Computed values

Formula	System	Functional	Remark	Result
baddeleyite-type hafnium oxide	Sc substituting for Hf (ScHf), charge +1, spin 1, about C1 symmetry, nucleus: O with 3 Hf at 2.05 to 2.20 Å, 4.03 Å from the atom with the most spin	PBEsol on HSE06 geometries	a lower, rearranged state exists	a_iso(¹⁷O) -5.30 MHz; anisotropic ¹⁷O hyperfine coupling constant b (A∥ = a + 2b) -9.39 MHz; ¹⁷O nuclear quadrupole coupling e²Qq/h -2.11 MHz; site spin magnetisation (Voronoi-cell integration) 0.125 electrons
α-alumina	Pd substituting for Al (PdAl), charge 0, spin 1/2, about C1 symmetry, nucleus: O with 3 Al at 1.80 to 1.92 Å and 1 Pd at 2.10 Å, 2.1 Å from the atom with the most spin	DD-PBE0 on HSE06 geometries	-	a_iso(¹⁷O) -83.9 MHz; anisotropic ¹⁷O hyperfine coupling constant b (A∥ = a + 2b) -23.6 MHz; ¹⁷O nuclear quadrupole coupling e²Qq/h 2.52 MHz; site spin magnetisation (Voronoi-cell integration) 0.131 electrons
baddeleyite (zirconia)	vanadium substituting for Zr, charge -1, spin 1, about C1 symmetry, nucleus: O with 1 V at 2.13 Å and 3 Zr at 2.13 to 2.24 Å, 2.13 Å from the atom with the most spin	r2SCAN on HSE06 geometries	in a test radical the isotropic part was over 25% off the all-electron value	a_iso(¹⁷O) 0.53 MHz; anisotropic ¹⁷O hyperfine coupling constant b (A∥ = a + 2b) -1.37 MHz